{"formula": "Cd4KSb3", "sg": "R-3m", "xc": "r2SCAN+rVV10", "G-modulus [GPa]": 16, "E [GPa]": 41}
{"formula": "FeNiRh4U", "sg": "P4/mmm", "xc": "GGA-PBE", "total magnetic moment per atom [Bohr magnetons per atom]": 0.58}